Simulation summary

compound  system  functional  TS bond length of the W–Cl bond that is cleaved [angstrom]  lower bound on the imaginary frequency of the transition state [1/cm]
adsorbate-free Re(0001)  reaction WCl5 → WCl4* + Cl* (dissociative adsorption), periodic surface cell, 1.05 nm²  r2SCAN+rVV10  2.56  36